{"compound": "ordered Mn₂FeGe₀.₅Si₀.₅", "space_group": "P4̄m2", "method": "PBEsol+DMFT", "highest long-lived on-site d-electron moment in the paramagnetic (PM) phase [μB]": 2.775, "highest instantaneous on-site magnetic moment of the d electrons [μB]": 3.107}
{"compound": "Fe₂B", "space_group": "I4/mcm", "method": "PBEsol+DMFT", "highest long-lived on-site d-electron moment in the paramagnetic (PM) phase [μB]": 0.866, "highest instantaneous on-site magnetic moment of the d electrons [μB]": 1.929, "quasiparticle mass enhancement factor m*/m_b": 2.110}
{"compound": "(101)-oriented HfV₂Ga₄ surface", "space_group": "I4/mmm", "system": "4.0 Å film", "method": "PBEsol+DMFT", "highest long-lived on-site d-electron moment in the paramagnetic (PM) phase [μB]": 0.973, "highest instantaneous on-site magnetic moment of the d electrons [μB]": 2.112, "quasiparticle mass enhancement factor m*/m_b": 1.668}
{"compound": "(100)-oriented SrRuFeGe₂ surface", "space_group": "I4̄m2", "system": "8.2 Å film", "method": "PBEsol+DMFT", "highest long-lived on-site d-electron moment in the paramagnetic (PM) phase [μB]": 2.079, "highest instantaneous on-site magnetic moment of the d electrons [μB]": 2.401}